Computed values

PET-OMat-S+D3(BJ) (machine-learned potential) predicts that Hf3ZrPd4Ge4 (Pm) has a bulk modulus of 164 GPa.